[ωB97X-D3(BJ)] transition state of the gas-phase ligand exchange Ir(acac)(cod) + Al(CH3)3 → Ir(CH3)(cod) + Al(acac)(CH3)2, singlet path, step 2 of 2; acac: acetylacetonate, cod: 1,5-cyclooctadiene: Ir–O distance (bond broken in the reaction) = 2.08 Å, Mayer bond order of the Ir–O bond broken in the reaction = 0.30, Al–C distance (bond broken in the reaction) = 2.55 Å, Mayer bond order of the Al–C bond broken in the reaction = 0.25, Ir–C distance (bond formed in the reaction) = 2.10 Å, Mayer bond order for the iridium–carbon bond established in the course of the reaction = 0.82